Simulation summary

| Formula | Theory | Work of separation [J/m²] | Shortest distance across [Å] | Interface dipole [eV] |
|---|---|---|---|---|
| MgPdF$_6$(01$\bar{1}$2) [R$\bar{3}$] with a Ta$_2$O$_5$(100) [C2/c] overlayer | r²SCAN+rVV10 | 0.56 | 2.22 | 0.04 |